DFT results

r2SCAN run on Y2MgRh2 (space group P4/mbm) finished: bulk modulus = 93 GPa
r2SCAN run on TbHf4N6 (space group Cmcm) finished: volume = 12.4 Å³/atom
r2SCAN run on Zr2Nb3Re (space group R-3m), (11-20) facet finished: surface energy = 2.41 J/m2
r2SCAN run on Sc4V23NiGe24 (space group C2) finished: shear modulus = 102 GPa, Young's modulus = 245 GPa
r2SCAN run on MgZr4N3 (space group P63/mmc), no spin finished: density = 5.97 g/cm³, cohesive energy = 6.32 eV/atom, states at Fermi level = 0.494 per eV per atom
r2SCAN+D4 run on NbPtMoS7 (space group C2/m), no spin finished: density = 5.13 g/cm³, states at Fermi level = 0.203 per eV per atom
r2SCAN+rVV10 run on CsCl-type YIn finished: shear modulus = 25 GPa, Young's modulus = 65 GPa
r2SCAN run on Ba2Al3Si (space group Pmm2) finished: energy of formation = -0.37 eV/atom
r2SCAN run on HfGa26As27 (space group F-43m) finished: energy of formation = -0.43 eV/atom
HSE06 run on zirconium oxysulfide (space group P213) finished: net moment = 0.00 μB/atom
LDA run on B2 NiGa finished: net moment = 0.00 μB/atom
r2SCAN+rVV10 run on SrEuAs2 (space group P-62m) (remark: the magnetic order is undecided) finished: net moment = 0.00 μB/atom
r2SCAN+rVV10 run on Ga2GeSe (space group I-42d) finished: volume = 23.5 Å³/atom
r2SCAN run on Tc2Co3Al (space group Cmmm), no spin finished: density = 9.22 g/cm³, cohesive energy = 5.02 eV/atom, states at Fermi level = 0.893 per eV per atom
the study of doping limits (r2SCAN, against HSE06's band edges) run on MgSnAsP (space group I212121) finished: n-type doping limit below the conduction-band bottom = -0.073 eV, p-type doping limit above the valence-band top = 0.55 eV
r2SCAN+U run on lithium manganese arsenate (space group Pnma), (101) facet finished: surface energy = 0.68 J/m2
r2SCAN run on MgPd14Pt (space group P4/mmm) finished: energy of formation = -0.14 eV/atom
r2SCANh run on Ag12InAl11Se12S12 (space group P1) finished: net moment = 0.00 μB/atom
r2SCAN run on Cu4Hg8Ga3IrS16 (space group I-4) finished: density = 6.55 g/cm³, energy above competing phases = 80 meV/atom, cohesive energy = 2.93 eV/atom
PBEsol run on Y2TiN3 (space group Immm) (remark: 94% if the elements aren't told apart) finished: share of the equilibrium shape on its main form of face = 59 %
r2SCAN run on Pd2InSe3 (space group P-3m1) finished: net moment = 0.00 μB/atom
r2SCAN+rVV10 run on Cd4BeTe5 (space group P3m1) finished: energy of formation = -0.44 eV/atom
r2SCAN+rVV10 run on AuW7Se16 (space group Cm), (001) facet finished: surface energy = 0.19 J/m2
r2SCAN+rVV10 run on In5Te (space group Cm) finished: elongation of the equilibrium shape = 1.08, flatness of the equilibrium shape = 1.083, share of the equilibrium shape on its main form of face = 57 %, mean surface energy of the equilibrium shape = 0.38 J/m², formation energy of a 5 nm particle = 0.010 eV per atom, sphericity of the equilibrium shape = 0.86